a-InGaZnO4 (cooling rate 270 K/ps), In atom (bonded to 5 O; 2.42 Å from the defect) at interstitial H (charge +1; as a hydroxyl; nearest metals In at 2.4 Å, In at 2.6 Å, Zn at 2.8 Å, Zn at 2.8 Å and Ga at 2.8 Å); DFT (r2SCAN) (remark: not checked against measurements; a learned potential made the glass; without the cell's charged background, about 0.2 eV higher per unit of positive charge; with the core hole its sign may differ); initial-state indium 1s core-electron binding energy minus its mean value in the film without defects 0.20 eV; change in the atom's initial-state In 1s binding energy on introducing the defect 0.49 eV